According to r²SCAN+rVV10//rev-vdW-DF2, H loss from AlH(CH3)2* to give Al(CH3)2* and H* on the Al-terminated (100) facet of RuAl already carrying 5.6 Cl adatoms per nm² (1.07 nm² cell) (remark: the same calculation in rev-vdW-DF2 missed its lab check on clean surfaces' barriers; the barrier may be too high, as the path starts above the reactants' lowest state; the search may have missed a lower arrangement of the layer) has an activation energy from the adsorbed reactant of 1.08 eV, an activation barrier for the back reaction starting from separately adsorbed products of 1.24 eV, an apparent activation barrier, referenced to the gas-phase reactant of -1.68 eV and a transition-state destabilization relative to the clean surface, both energies referenced to the gas (positive = less stable) of -0.73 eV.
At the RPBE//rev-vdW-DF2 level, the reaction Ru(PF3)5* → Ru(PF3)4* + PF3* on Ru(0001) precovered with 1.9 PF3 per nm² (1.59 nm² cell) (remark: the saddle is mainly another motion than the bond's breaking; further bonds break past the saddle; the reactant is unbound in this method, so this means little) shows an activation energy from the adsorbed reactant of 1.62 eV.
According to transition-state theory on HSE06-D3(BJ)//r²SCAN+rVV10, the reaction O-H* + VO(OiPr)3 → O-V(OH)(OiPr)3* (addition across a double bond) on hydroxylated (101) surface of α-cristobalite SiO2, 4.9 OH nm⁻², all single silanols (1.63 nm² cell) (remark: not checked against measurements) has a log₁₀ of the first-order rate constant for reaction from the adsorbed state, in s⁻¹, at 100 °C of -3.3, a log₁₀ of the first-order rate constant for reaction from the adsorbed state, in s⁻¹, at 200 °C of 0.0, a log₁₀ of the first-order rate constant for reaction from the adsorbed state, in s⁻¹, at 300 °C of 2.1 and a log₁₀ of the first-order rate constant for reaction from the adsorbed state, in s⁻¹, at 400 °C of 3.7.
According to DFT-r2SCAN, an O atom (bonded to 4 Zn; 3.11 Å from the defect) at an O vacancy holding one H (charge -1; as H on metal; the missing O was bonded to 1 Ga and 3 Zn; nearest metals Zn at 1.8 Å, Zn at 1.9 Å, Ga at 2.3 Å, Zn at 2.4 Å and Zn at 3.3 Å) in amorphous Ga-Zn oxide (Ga:Zn = 1:2) (remark: such values missed their lab check; a learned potential made the glass; metals trap two of the electrons, and in HSE06 such forms are almost never as stable as charge +1; includes a lasting rearrangement of the glass) has an oxygen-17 quadrupolar coupling C_Q of 2.87 MHz and an EFG asymmetry parameter η of 0.41.
At the DFT-HSE06 level, vanadium (V, which isn't a vacancy) on Al's site in wurtzite AlN in P63mc (charge -1, spin 3/2, about C1 symmetry, nucleus: Al with 4 N at 1.86 to 1.91 Å, 3.03 Å from the atom with the most spin) (remark: the sign means little, as η is near 1) shows an aluminum-27 nuclear quadrupole coupling eQV_zz/h of -1.50 MHz and an EFG asymmetry parameter η of 0.99.
At the harmonic transition-state theory on r²SCAN+rVV10//rev-vdW-DF2 level, the reaction Cu(cyclo[CH2CH2CHCHCH2CHCHCH])(hfac)* → Cu(hfac)* + cyclo[CH2CH2CHCHCH2CHCHCH]* on Al/Cu-terminated η2-CuAl(001) (axes b < c < a) (hfac: hexafluoroacetylacetonate) (remark: the same calculation in rev-vdW-DF2 missed its lab check on barriers; no saddle, and the path may rise further) shows a log10 of the reverse rate coefficient in s⁻¹ per surface site at 300 °C, for unit coverages of the reacting species of 10.8.
At the HSE06 ΔSCF on r²SCAN geometries level, an O atom (of a hydroxyl; neighbours Zn at 1.98 Å (which has 4 O), Zn at 2.07 Å (5 O), Zn at 2.40 Å (5 O); H at 0.977 Å; 0.98 Å from the defect) at interstitial H (charge +1; as a hydroxyl; nearest metals Zn at 2.4 Å, Zn at 2.5 Å, Zn at 2.6 Å, Zn at 2.8 Å and Zn at 2.8 Å) in amorphous gallium zinc oxide with an atomic Ga:Zn ratio of 1:5 (remark: a learned potential made the glass; without the cell's charged background, about 0.2 eV higher per unit of positive charge) shows a core-electron binding energy shift ΔCEBE of O 1s from the O mean in the defect-free film of 0.81 eV.
At the DFT-PBEsol level, the band of the rock of CH2 bonded to two C (the lower in wavenumber of 2 such; 2 modes per cell) at the reacting site after the step Ru(EtCp)2 → C14H17Ru* + H* (Ru(EtCp)2 dissociates at a C-H bond of an ethyl's CH3) on clean (111) surface of iridium (1.0 nm² cell) (remark: such values missed their lab check in r2SCAN+rVV10; the product may have lower forms) shows an intensity-weighted average harmonic wavenumber of 338 cm⁻¹.
At the DFT-HSE06 level, a sulfur–vacancy defect pair (S_{O}–v_{O}) in m-HfO2 (charge -1, spin 1/2, on the O site with 3 Hf at a mean 2.08 Å and the O site with 3 Hf at a mean 2.08 Å, about C1 symmetry, nucleus: Hf with 7 O at 2.05 to 2.24 Å, 3.49 Å from the atom with the most spin) (remark: hardly checked against measurements for such a metal; this charge is never the stable one; the orbital term is left out, and may be large; the isotropic part lacks core polarization) shows a ¹⁷⁷Hf HFC principal value Aii (lowest in magnitude) of 11.6 MHz, a ¹⁷⁷Hf principal hyperfine coupling constant (middle by magnitude) of 12.5 MHz and a principal component of A(¹⁷⁷Hf) with the largest absolute value of 12.7 MHz.
At the DFT-r2SCAN level, an O atom (bonded to 3 Ga; 3.68 Å from the defect) at interstitial H (charge -1; as a hydroxyl; nearest metals Ga at 2.4 Å, Ga at 2.4 Å, Ga at 2.5 Å, Ga at 3.0 Å and Ga at 3.2 Å) in amorphous form of Ga2O3 (remark: such values missed their lab check; a learned potential made the glass; metals trap two of the electrons) shows an oxygen-17 quadrupolar coupling C_Q of 4.70 MHz and an EFG asymmetry parameter η of 0.61.
According to r²SCAN ΔSCF on r²SCAN+rVV10 geometries, an O atom (in C11H10Co2O5; bonded to C, and to 2 W of the surface) of the adsorbed product of the step CCTBA → CO* + C11H10Co2O5* (CCTBA dissociates at its Co-C bond) on clean (110) surface of tungsten (coverage 0.88 per nm²) (remark: not checked against measurements; the product may have lower forms) has a ΔEB(O 1s) + Φ(adsorbate-free surface), relative to gaseous Co2(CO)6(HC≡CtBu), O bonded to C of -3.20 eV, an initial-state part of the O 1s shift (relative to O bonded to C in gaseous CCTBA, after adding the adsorbate-free surface's work function) of -0.23 eV and a final-state (screening) part of the O 1s shift (relative to O bonded to C in gaseous CCTBA, after adding the adsorbate-free surface's work function) of -2.97 eV.
According to DFT-r2SCAN, a Zn atom (bonded to 3 O; to 4 O without the defect; 1.93 Å from the defect) at an O vacancy with one H 2.8 Å away (charge -1; as H on metal; the missing O was bonded to 2 In and 1 Zn; the metals nearest to the vacant site are In at 1.8 Å, Zn at 1.9 Å, In at 2.5 Å, Zn at 2.7 Å and In at 3.6 Å) in amorphous In-Zn oxide (In:Zn = 5:1) (remark: not checked against measurements; a learned potential made the glass; it may ionize in a larger cell; metals trap two of the electrons, and in HSE06 such forms are almost never as stable as charge +1; without the cell's charged background, about 0.2 eV higher per unit of positive charge; with the core hole its sign may differ) has a Zn 1s BE shift (initial state only) vs. mean Zn BE of the defect-free film of 0.55 eV and an initial-state Zn 1s core-level binding energy shift relative to the same atom in the defect-free structure of 0.64 eV.
At the RPBE//rev-vdW-DF2 level, SiHI2 adsorbed on Ru/Si-terminated CsCl-type RuSi(110) precovered with 16.5 Ru per nm² (0.97 nm² cell) (remark: the same calculation in rev-vdW-DF2 missed its lab check on clean surfaces; the program warned about an electronic state; an adsorbed state may be short-lived) shows a formation energy E_f with respect to gaseous HI, SiH4 and H2 of -1.79 eV and a change in adsorption energy relative to the clean surface (positive = weaker binding) of 0.37 eV.
According to PBEsol ΔSCF on r²SCAN geometries, a nitrogen–sulfur defect pair (N_{C}–S_{C}) in 4H-SiC (4H polytype, charge +1, on the C site with 4 Si at 1.88 to 1.90 Å and the C site with 4 Si at 1.89 Å, atom: Si with 2 C at 1.85 to 1.86 Å, 1 N at 1.87 Å, 3 Si at 2.40 to 2.58 Å and 1 S at 2.48 Å, 1.9 Å from the defect) (remark: such values missed their lab check; the frozen core may make Si's shifts 10 to 20% too large) has a Si 2p core-level shift relative to the same site in the perfect crystal of 0.10 eV and a Si 2p core-level binding energy shift relative to the average over Si sites in the perfect crystal of 0.08 eV.
At the HSE06 on r²SCAN geometries level, an H that isn't a hydroxyl's at an O vacancy holding one H (charge 0; with one electron trapped on metals) in amorphous oxide with a metal composition of In:Ga:Zn = 1:2:1 (remark: not checked against measurements; a learned potential made the glass; such forms are almost never the stable ones; some sites may ionize in a larger cell; some sites have a separate and much higher structure than the next lower charge's) shows a ¹H isotropic hfc, mean over 3 sites where it bonds to 1 In and 1 Zn of 40 MHz.
According to r²SCAN on HSE06 geometries, B on Ga's site next to O on As's site in zinc-blende GaAs in F-43m (charge 0, spin 1/2, about C3v symmetry, nucleus: As with 4 Ga at 2.45 to 2.46 Å, 5.85 Å from the atom with the most spin, mean of 3 alike) (remark: this charge is never the stable one) has a ⁷⁵As NQCC of 4.03 MHz and an atomic spin population (Voronoi partitioning) of 0.021 electrons.